Simulation summary

compound  case  theory  remark  AIM atomic charge of the reacting Si at the TS geometry [e]  AIM atomic charge of the reacting O at the TS geometry [e]  AIM atomic charge of the reacting C at the TS geometry [e]  AIM atomic charge of the reacting F at the TS geometry [e]
amorphous SiO₂ with a surface F coverage of 4.1 nm⁻²  etch step (*O)2SiF2 + CF4(g) → (*O)SiF3 + *OCF3 (CF4 breaking the Si-O back bond; once the site has reacted with 1 HF), fourfold-coordinated Si, initially 1.56/1.57 Å from its F neighbors and 1.60/1.60 Å from its O neighbors, 1.60 Å bond dissociates, 1.45 nm² simulation cell  r²SCAN+rVV10  one patch of a glass that a learned potential made; one site of one small amorphous model; the surface is metastable, as it has a lower form; charges from the smooth valence density  3.29  -1.56  2.62  -0.81